We ran r2SCAN meta-GGA on an In atom (bonded to 5 O; 3.22 Å from the defect) at interstitial H (charge +1; as a hydroxyl; nearest metals In at 2.7 Å, In at 2.8 Å, Zn at 2.9 Å, In at 3.2 Å and In at 3.6 Å) in low-density amorphous InGaZnO₄ (4.75 g/cm³) (remark: not checked against measurements; a learned potential made the glass; includes a lasting rearrangement of the glass; without the cell's charged background, about 0.2 eV higher per unit of positive charge; with the core hole its sign may differ) and found that its initial-state In 1s core-level shift (CLS) from the mean In binding energy in the defect-free film is 0.29 eV and its initial-state In 1s core-level binding energy shift relative to the same atom in the defect-free structure is 0.27 eV.

We ran r2SCAN meta-GGA on an In atom (neighbours O at 2.04, 2.07, 2.11, 2.19 and 2.34 Å; nearest metal Ga at 3.31 Å; 2.31 Å from the defect) at an O vacancy (charge +2; the missing O was bonded to 3 In; nearest metals In at 2.3 Å, In at 2.4 Å, In at 2.7 Å, Ga at 3.0 Å and Zn at 3.1 Å) in In-Ga-Zn oxide (amorphous, 4:2:3 metal atomic ratio) (remark: not checked against measurements; a learned potential made the glass; includes a lasting rearrangement of the glass; without the cell's charged background, about 0.2 eV higher per unit of positive charge; with the core hole its sign may differ) and found that its initial-state In 1s core-level shift (CLS) from the mean In binding energy in the defect-free film is 0.62 eV and its initial-state In 1s core-level binding energy shift relative to the same atom in the defect-free structure is 0.71 eV.